Calculated properties

1. polar o-Hf₀.₅Zr₀.₅O₂ with 6.25% of the cations replaced by Ga and 1.56% of the O sites left vacant as compensation, (111)-oriented film at 0% biaxial strain, single Hf₁₅Zr₁₅Ga₂O₆₃ special quasirandom structure: DFT (r2SCAN) (remark: not checked against measurements) a-axis lattice parameter 5.265 Å, unit-cell parameter b 5.038 Å, c lattice parameter 5.069 Å
2. Ti2Ag (I4/mmm): DFT (PBEsol) a-axis length 2.893 Å, unit-cell parameter c 11.898 Å; vs lab value: a = 2.95 Å (MoSi2 type (C11b))
3. NaCl-type ZnO with Cd substituting 4.17% of the cations, fully relaxed, single Zn₄₆Cd₂O₄₈ SQS: DFT (LDA) (remark: not checked against measurements) a-axis lattice parameter 4.233 Å
4. polar o-HfO₂ with 6.25% of the cations replaced by Mg and 3.12% of the O sites left vacant as compensation, (001)-oriented film at +2% biaxial strain, single Hf₃₀Mg₂O₆₂ special quasirandom structure: DFT (LDA) (remark: not checked against measurements) a-axis lattice parameter 5.259 Å, unit-cell parameter b 5.082 Å, c lattice parameter 4.952 Å
5. polar orthorhombic (Pca21) ZrO₂ with Sc on 6.25% of the cation sites and F on 3.12% of the anion sites, fully relaxed, single Zr₃₀Sc₂O₆₂F₂ SQS: DFT (r2SCAN) (remark: not checked against measurements) a-axis lattice parameter 5.282 Å, unit-cell parameter b 5.069 Å, c lattice parameter 5.101 Å
6. polar orthorhombic (Pca21) HfO2 with Y on 18.8% of the cation sites and compensating vacancies on 4.69% of the O sites, stress-free, one quasi-random Hf26Y6O61 cell: DFT (r2SCAN) (remark: the polar phase is strongly distorted) a-axis lattice parameter 5.223 Å, unit-cell parameter b 5.107 Å, c lattice parameter 5.133 Å
7. wurtzite-type AlN with La substituting 8.33% of the cations in c-axis-oriented columns, supercell of Al₄₄La₄N₄₈, σij = 0 for all components: hybrid DFT (HSE06) (remark: not checked against measurements) a-axis lattice parameter 3.170 Å, c lattice parameter 5.094 Å
8. wurtzite AlN with Be on 4.17% of the cation sites and Sn on 4.17% of the cation sites, stress-free, one quasi-random Al44Be2Sn2N48 cell: DFT (LDA) (remark: not checked against measurements) a-axis lattice parameter 3.093 Å, c lattice parameter 4.956 Å